Computed values

## AlN, O substituting for N paired with Ge substituting for Al, charge +1, spin 1/2, about Cs symmetry, nucleus: Al with 1 O at 1.83 Å and 3 N at 1.86 to 1.89 Å, 3.29 Å from the atom with the most spin, mean of 2 alike
HSE06 results
remark: this charge is never the stable one; the isotropic part lacks core polarization
principal ²⁷Al hyperfine coupling of smallest magnitude: -3.21 MHz
intermediate-magnitude principal value of the ²⁷Al hyperfine tensor: -5.14 MHz
aluminum-27 A-tensor principal value with the largest magnitude: -5.69 MHz